Simulation summary

RPBE-D3(0) on r²SCAN+rVV10 geometries gives an individual S atom on a suspended single-layer h-BN membrane with an isolated nitrogen monovacancy (the relaxed defect's two sides differ, and one is called the upper) (remark: r2SCAN+rVV10 missed the one such barrier measured; partly strain, at r2SCAN+rVV10's lattice constant) an energy relative to the free atom (at the transition state for passing through) of -3.45 eV and an energy relative to an adatom on the pristine sheet (at the transition state for passing through) of -2.73 eV.
optB88-vdW//rev-vdW-DF2 predicts that CH3NH2* → CH2NH2* + H* on the Sc/Si-terminated ScSi(010) surface (lattice constants c < a < b) (remark: the same calculation in rev-vdW-DF2 missed its lab check) has an energy of the transition state relative to the gas-phase reactant of 0.00 eV.